First-principles data

| Compound | Symmetry | Case | Method | Remark | Result | experiment |
|---|---|---|---|---|---|---|
| WRuN2 | P3m1, No. 156 | - | PET-OMat-S (machine-learned potential) | - | lowest q = 0 optical phonon frequency ν_opt (minus sign if imaginary) 68.23 cm-1 | - |
| PdFe | P-6m2, No. 187 | - | EAM (force field) | - | lowest q = 0 optical phonon frequency ν_opt (minus sign if imaginary) 103.9 cm-1 | - |
| PtNi6Al | P4/mmm, No. 123 | - | PET-OMat-S (machine-learned potential) | - | lowest q = 0 optical phonon frequency ν_opt (minus sign if imaginary) 124.0 cm-1 | - |
| CrTiTaN3 | P-3m1 | - | PET-OMat-S (machine-learned potential) | - | lowest q = 0 optical phonon frequency ν_opt (minus sign if imaginary) 77.12 cm-1 | - |
| anatase (TiO2) | - | +2% biaxial strain in the (001) plane, other dimensions held | PBEsol+D3(BJ) | - | lowest q = 0 optical phonon frequency ν_opt (minus sign if imaginary) 84.04 cm-1; mean electronic dielectric constant ε∞ 6.722; zero-frequency electronic refractive index (directional average) 2.593; birefringence (ne − no) -0.087 | unstrained TiO2 (anatase, I41/amd): electronic permittivity 6.25 (single crystal, from square of refractive index), refractive index 2.52 (powder, pigment), size of the birefringence 0.073 (at 589 nm, uniaxial negative) |
| Ba2ZrTiO6 | P4mm, No. 99 | - | PET-OMAD-S (machine-learned potential) | - | lowest q = 0 optical phonon frequency ν_opt (minus sign if imaginary) 84.95 cm-1 | - |
| δ′-LiAl3 | Pm-3m, No. 221 | - | rev-vdW-DF2 | - | lowest q = 0 optical phonon frequency ν_opt (minus sign if imaginary) 204.1 cm-1 | - |
| MgZnSe2 | P3m1 | - | PBE | - | lowest q = 0 optical phonon frequency ν_opt (minus sign if imaginary) 38.40 cm-1 | - |
| cubic BaSnO3 | Pm-3m, No. 221 | +1% uniaxial strain along [111] | CHGNet 0.3.0 (machine-learned potential) | - | lowest q = 0 optical phonon frequency ν_opt (minus sign if imaginary) 62.33 cm-1 | - |
| quartz (SiO2) | P3_221, No. 154 | -3% biaxial strain in the (0001) plane | PBE | - | lowest q = 0 optical phonon frequency ν_opt (minus sign if imaginary) 129.4 cm-1 | - |
| rock-salt HfC | Fm-3m | +1% uniaxial strain along [001] | PBEsol | - | lowest q = 0 optical phonon frequency ν_opt (minus sign if imaginary) 425.6 cm-1 | - |
| WS2 | P6_3/mmc, No. 194 | +1.5% biaxial strain in the (0001) plane | PBE+D3(BJ) | - | lowest q = 0 optical phonon frequency ν_opt (minus sign if imaginary) 28.13 cm-1; mean electronic dielectric constant ε∞ 11.81 | unstrained WS2 (3R, R3m): electronic permittivity 6.8 (along c, 77 K, derived from reflectance at 0.83 um, liquid-nitrogen temperature) |
| BaNa2S2 | P-3m1, No. 164 | - | MACE-MPA-0 (machine-learned potential) | - | lowest q = 0 optical phonon frequency ν_opt (minus sign if imaginary) 103.2 cm-1 | - |
| BaB6 | Pm-3m, No. 221 | +3% biaxial strain in the (111) plane, other dimensions held | revPBE+D3(BJ) | - | lowest q = 0 optical phonon frequency ν_opt (minus sign if imaginary) 168.4 cm-1 | - |
| 4H-GeC | - | +1% biaxial strain in the (0001) plane | MACE-MPA-0 (machine-learned potential) | - | lowest q = 0 optical phonon frequency ν_opt (minus sign if imaginary) 109.2 cm-1 | - |
| AgCuAl2S4 | I-4, No. 82 | - | PBE | - | lowest q = 0 optical phonon frequency ν_opt (minus sign if imaginary) 51.86 cm-1 | - |
| Mg3ZnS4 | Pm-3m, No. 221 | - | RPBE | - | lowest q = 0 optical phonon frequency ν_opt (minus sign if imaginary) 21.94 cm-1 | - |
| CoAg3 | P-6m2, No. 187 | - | MACE-MPA-0 (machine-learned potential) | - | lowest q = 0 optical phonon frequency ν_opt (minus sign if imaginary) 45.89 cm-1 | - |
| CdZnSSe | R3m | +0.5% biaxial strain in the (0001) plane | Stillinger-Weber (force field) | - | lowest q = 0 optical phonon frequency ν_opt (minus sign if imaginary) 93.50 cm-1 | - |
| TaNbP2 | Imm2, No. 44 | +3% biaxial strain in the (001) plane | PET-OMAD-S (machine-learned potential) | - | lowest q = 0 optical phonon frequency ν_opt (minus sign if imaginary) 146.4 cm-1 | - |
| HfSSe | P3m1, No. 156 | - | PET-MAD-S 1.6+D3(BJ) (machine-learned potential) | - | lowest q = 0 optical phonon frequency ν_opt (minus sign if imaginary) 122.4 cm-1 | - |
| ZnSnO3 | Cm, No. 8 | - | rigid-ion Morse (force field) | doubtful: it relaxed to a cell whose proportions differ from the given one's by over 8% | lowest q = 0 optical phonon frequency ν_opt (minus sign if imaginary) -63.40 cm-1 | - |
| YSc2InN4 | I4/mmm | - | PET-MAD-S 1.6 (machine-learned potential) | - | lowest q = 0 optical phonon frequency ν_opt (minus sign if imaginary) 161.8 cm-1 | - |
| NiSi3P4 | I-42m, No. 121 | at 4 GPa | r2SCAN | - | lowest q = 0 optical phonon frequency ν_opt (minus sign if imaginary) 143.3 cm-1 | - |